Computed values

compound & space group & case & method & remark & PAW-sphere p spin population of the atom [electrons] \\
\hline
m-hafnia & - & defect pair of O-site F and an interstitial F atom, charge +1, spin 1/2, on the O site with 3 Hf at a mean 2.08 Å, about C1 symmetry, nucleus: O with 1 F at 2.13 Å, 3 Hf at 2.16 to 2.22 Å and 1 O at 2.22 Å, with the most spin & HSE06 & a lower, rearranged state exists & 0.605 \\
alpha-Al2O3 & R-3c & Si on Al's site next to interstitial H, charge +1, spin 1/2, about C1 symmetry, nucleus: O with 4 Al at 1.86 to 1.99 Å and 1 H at 2.02 Å, 2.02 Å from the atom with the most spin & HSE06 & this charge is never the stable one & 0.047 \\